Calculated properties

Compound	System	Method	Closest Si-Ru approach [Å]	Closest Si-Al approach [Å]	net Bader charge of the Si solute atom [e]	Change in grain boundary normal expansion with respect to the clean boundary [Å]
CsCl-type RuAl Σ3 (112)[1-10] symmetric tilt boundary with Si replacing Ru	1.15 solute atoms per nm²	r2SCAN	2.42	2.61	-0.53	-0.01